{"formula": "LiMnPO4", "sg": "Pnma", "xc": "DFT-r2SCAN", "calculated bandgap energy [eV]": 3.5}
{"formula": "Zn2GeO4", "sg": "R-3", "case": "r²SCAN-relaxed geometry", "xc": "DFT-HSE06", "calculated bandgap energy [eV]": 4.1, "experiment": "band gap 4.9 eV (300 K)"}
{"formula": "spinel ZnGa2O4", "sg": "Fd-3m", "xc": "DFT-HSE06", "calculated bandgap energy [eV]": 4.3}
{"formula": "LiNO3", "sg": "R-3c", "xc": "vdW-DF-cx", "calculated bandgap energy [eV]": 3.1}
{"formula": "pyrite FeS2", "case": "r²SCAN-relaxed geometry", "xc": "PBE0", "calculated bandgap energy [eV]": 3.0}
{"formula": "InI", "sg": "Cmcm", "case": "r2SCAN+rVV10 optimized structure", "xc": "DD-r²SCANH with spin-orbit coupling", "calculated bandgap energy [eV]": 1.6}
{"formula": "KTaO3", "sg": "Pm-3m", "case": "on the r2SCAN structure", "xc": "HSE06 with spin-orbit coupling", "calculated bandgap energy [eV]": 3.4, "experiment": "band gap 3.6 eV (n-type)"}
{"formula": "FeI2", "sg": "P-3m1", "xc": "r²SCANh", "calculated bandgap energy [eV]": 2.3}